Computed values

Hf5Ti3C8 (space group P1), neutral Ti vacancy (site 1 of 3), 48-atom cell by PBEsol => density of states within about 0.4 eV of the Fermi energy 0.243 states/eV per atom
Y5ZrSb6 (space group C2/m), neutral yttrium monovacancy (site 2 of 3), 36-site supercell by r2SCAN => density of states within about 0.4 eV of the Fermi energy 0.206 states/eV per atom